Computed values

According to harmonic transition-state theory on r²SCAN+rVV10//rev-vdW-DF2, CH2OH* dissociation to HCHO* + H* at the (111) surface of copper (remark: the same calculation in rev-vdW-DF2 missed its lab check on barriers) has a log10 of the forward rate constant in s⁻¹ (200 °C) of 3.5, a log10 of the forward rate constant in s⁻¹ (300 °C) of 5.3, a log10 of the forward rate constant in s⁻¹ (400 °C) of 6.5 and a log10 of the backward rate constant in s⁻¹ (300 °C, per site at unit coverages) of 3.5.
At the GGA-PBEsol level, the band of the umbrella of SiH3 bonded to Si (one mode per cell) at the reacting site after the step Si2H6(g) → Si2H5* + H* (at an adatom and the nearest rest atom (bare Si and bare Si)) on clean Si(111)-2×2 with adatoms (1.5 nm² cell) (remark: the product may have lower forms) shows a harmonic wavenumber of 807 cm-1.
At the HSE level, the (Hf_Si + H_i) complex in low quartz (silicon dioxide) (net spin 1 μB at charge 0 and 0 μB at charge -1, in a metastable form at charge -1) (remark: one charge is never the lowest (negative U); such values missed their lab check) shows a relaxation energy (charge 0, from the geometry of charge -1) of 1.96 eV and a relaxation energy (charge -1, from the geometry of charge 0) of 2.10 eV.
According to r²SCAN+rVV10 with HSE06 band edges, Br_Te in rhombohedral germanium monotelluride (in the growth that favours it most, with chemical potentials relative to the elements of -1.08 eV for Br and -0.08 eV for Te) (remark: not checked against measurements) has a formation energy with Fermi level at valence band top (charge +1) of 0.82 eV, a formation energy with Fermi level at valence band top (charge -1) of 2.41 eV and a formation energy with Fermi level in mid gap of 1.19 eV.
According to PBEsol on r²SCAN+rVV10 geometries, an m-HfO2 (-111) slab in vacuum (P21/c, 8 cation layers) (in-plane lattice relaxed, with areas as cut, bare) (remark: not checked against measurements) has a surface energy (mean of both faces) of 1.16 J/m², an energy relative to the bulk monoclinic (P21/c) phase of 196.3 meV per cation and a magnitude of the difference between its faces' vacuum levels of 0.00 eV.
At the DD-RSH-CAM level, Re_Al in sapphire (aluminium oxide) shows a zero phonon line (hole capture at charge 0) of 5.97 eV, a relaxation energy (hole capture at charge 0) of 1.12 eV, a mean phonon energy (hole capture at charge 0) of 96 meV, a lower bound on the Huang Rhys factor (hole capture at charge 0) of 11.6, a classical barrier to nonradiative capture (hole capture at charge 0) of 5.27 eV and an emission peak if radiative (hole capture at charge 0) of 4.85 eV.
According to PW6B95-D3(BJ)//ωB97X-D3(BJ), the gas-phase insertion TiCpCl3 + SiCl2 → Ti(SiCl3)CpCl2 (remark: the same calculation in ωB97M-V missed its lab check on transition metals' reaction enthalpies) has a reaction enthalpy at 298 K of -118.1 kJ/mol.
According to HSE06 on r²SCAN geometries, an In atom (bonded to 5 O; 3.62 Å from the defect) at an O vacancy holding two H (charge 0; as two H on metals; the missing O was bonded to 2 Ga and 1 Zn; nearest metals Zn at 1.8 Å, Ga at 2.0 Å, Ga at 2.2 Å, In at 3.6 Å and Zn at 3.7 Å) in a-InGaZnO4 (cooling rate 270 K/ps) (remark: such values missed their lab check, which had only other elements; a learned potential made the glass; includes a lasting rearrangement of the glass) has a quadrupole coupling C_Q of ¹¹⁵In of -260 MHz.
At the HSE06 on r²SCAN+rVV10 geometries level, LaScO3 (perovskite) ((001) film at 0% biaxial strain, space group Pnma) (remark: not checked against measurements) shows a theoretical band gap of 5.87 eV.
At the PBEsol on HSE06 geometries level, the mean line of the regular C atoms inside the 4H-SiC in a stack of SiO2 on 4H-SiC(0001) and (000-1) (model 4) (remark: one small model of the interface) shows a standard deviation over atoms of the initial-state C 1s shift of 0.08 eV.
At the ωB97M-V//ωB97X-D3(BJ) level, gaseous SbOCl2 (name: dichlorooxoantimony) (remark: not checked against measurements) shows a vertical ionization energy of 10.68 eV, an adiabatic ionization energy (the cation is rearranged) of 9.28 eV, a vertical electron affinity of 3.54 eV, an adiabatic electron affinity of 4.02 eV and an anion vertical detachment energy of 4.39 eV.
At the LAK on r²SCAN geometries level, an O atom (bonded to 2 Ga and 1 Zn; to 3 Ga without the defect; 2.60 Å from the defect) at an O vacancy holding one H (charge -1; as H on metal; the missing O was bonded to 3 Ga; nearest metals Ga at 1.4 Å, Zn at 2.0 Å, Ga at 2.3 Å, Zn at 3.0 Å and Ga at 3.2 Å) in a-In–Ga–Zn–O with cation ratio In:Ga:Zn = 1:2:1 (remark: such values missed their lab check; a learned potential made the glass; metals trap two of the electrons, and in HSE06 such forms are almost never as stable as charge +1) shows a quadrupole coupling C_Q of ¹⁷O of 4.18 MHz.
At the r²SCAN+rVV10 level, a free-standing ZrO2 slab (parent phase: tetragonal P42/nmc, orientation: (101), cation layers: 6) (indexed on a 3.6 × 3.6 × 5.2 Å cell, bare, doped with 2 Y for Zr and 1 O vacancy per 45 Å² cell, dopants in the outermost cation layer) (remark: not checked against measurements) shows a mean effective coordination number of Y of 6.2, a mean bond length of Y of 2.300 Å, a mean Bader charge of Y of 2.25 e, a shortest distance from Y to Y of 3.63 Å, a shortest distance from Y to O vacancy of 2.21 Å and a mean change in the bond vectors far from the dopants of 0.03 Å.
At the GGA-PBEsol level, LiTaO3 (R3c) (LiNbO3-type structure, in shear on (01-12) along [01-1-1], other stresses relaxed) (remark: the same calculation in r2SCAN missed its lab check; the crystal gives way abruptly) shows an ideal shear strength (first peak of the true stress) of 9.87 GPa.
According to optB88-vdW//rev-vdW-DF2, the reaction CF3* → CF2* + F* on Ru(0001) (remark: not checked against measurements) has a reaction energy (each species adsorbed separately) of -0.55 eV.
At the PBEsol ΔSCF on r²SCAN+rVV10 geometries level, an N atom (bonded to 2 C and Hf; one of 3 alike) of intact adsorbed Hf(NMe2)4 on amorphous Si3N4 with NH2 and NH surface densities of 4.3 and 4.3 nm⁻², respectively (coverage 0.86 per nm²) (remark: its lab check passed, but had no case like this; one small patch, and a learned potential made the glass; the surface is metastable, as it has a lower form; a bond of the surface opens) shows a core-level N 1s binding energy (from the vacuum level of the adsorbate-free surface, calibrated to one measured line) of 402.37 eV and a core-level N 1s binding-energy shift (relative to the substrate's own line) of 1.20 eV.
At the CCSD(T)//ωB97X-D3(BJ) level, the gas-phase dissociative electron attachment e⁻ + Mo(O)MeCl → MoOCl⁻ + CH3 (remark: not checked against measurements; some of this molecule's thresholds have a large triples correction; a ground state's spin is unsure) shows a thermochemical threshold energy at 0 K of 1.25 eV.
According to LAK ΔSCF on r²SCAN geometries, an O atom (neighbours Ga at 1.85 Å (which has 4 O), Zn at 1.92 Å (4 O), Zn at 2.15 Å (4 O), Zn at 2.19 Å (4 O); 3.6 Å from the defect) at an O vacancy holding one H (charge -1; as H on metal; the missing O was bonded to 1 In, 1 Ga and 1 Zn; nearest metals Ga at 1.8 Å, Zn at 2.0 Å, In at 2.5 Å, Zn at 3.0 Å and Zn at 3.3 Å) in amorphous In-Ga-Zn oxide (In:Ga:Zn = 2:1:2) (remark: not checked against measurements; a learned potential made the glass; it may ionize in a larger cell; metals trap two of the electrons, and in HSE06 such forms are almost never as stable as charge +1; includes a lasting rearrangement of the glass; without the cell's charged background, about 0.2 eV higher per unit of positive charge) has a core-level O 1s binding-energy shift (relative to its element's mean in the defect-free film) of 0.61 eV.
According to rev-vdW-DF2, one oxygen atom incorporated on the ruthenium sublattice of RuAl at 2.1 Å below the Al/Ru-terminated (110) face (O relaxes off the site) (remark: this method missed its lab check on pure metals) has a substitution energy (O taken from gaseous H2O minus H2, Ru returned to solid Ru) of 1.45 eV and a segregation energy (from the like site 4.2 Å deep, negative if this site is favored) of -0.87 eV.
At the transition-state theory on optB88-vdW//r²SCAN+rVV10 level, the reaction C2H5O* + H2 → EtOH + H* at a full inhibitor layer of ethanol (bound by EtOH → C2H5O* + ½ H2; 6.7 per nm²) on bare W(110) (1.48 nm² cell, gas at 10 Pa) (remark: r2SCAN+rVV10 missed its lab check on layers' densities and losses; a barrierless path may exist; the loss may only thin the layer; the saddle may be that of another motion) shows a log10 of the net rate per site in s⁻¹, ignoring competing reactions (150 °C) of -6.4, a log10 of the net rate per site in s⁻¹, ignoring competing reactions (250 °C) of -2.7, a log10 of the net rate per site in s⁻¹, ignoring competing reactions (350 °C) of -1.0 and a log10 of the net rate per site in s⁻¹, ignoring competing reactions (450 °C) of -0.3.
According to RPBE ΔSCF on r²SCAN+rVV10 geometries, a C atom (bonded to H and 2 C, and to 3 Mo of the surface; one of 2 alike) of intact adsorbed MgCp2 on pristine Mo(110) (coverage 0.89 per nm²) (remark: its lab check passed, but had no case like this; partly dissociated, with a bond stretched by over 18%) has a core-level C 1s binding energy (from the Fermi level, calibrated to one measured line) of 284.67 eV.
At the r²SCAN level, the Al vacancy on fcc Al(331) (ideal cut) (remark: not checked against measurements) shows a Vineyard attempt frequency (along [-110]) of 15 THz and a magnitude of the saddle's imaginary frequency (along [-110]) of 2.6 THz.
At the r²SCAN level, interstitial F in amorphous In-Zn-O with an In/Zn atomic ratio of 1/5 (mean over sites, Fermi level at the conduction band minimum, against ½F2) (remark: a learned potential made the glass; not checked against measurements) shows a formation energy (charge -1) of -3.03 eV.
According to HSE, tantalum heminitride (P-3m1) (remark: not checked against measurements) has a product ρλ of resistivity and mean free path (constant mean free path, along a) of 12.1 ×10⁻¹⁶ Ω m², a product ρλ of resistivity and mean free path (constant mean free path, along c) of 7.45 ×10⁻¹⁶ Ω m² and a product ρλ of resistivity and mean free path (constant mean free path, averaged over directions) of 10.0 ×10⁻¹⁶ Ω m².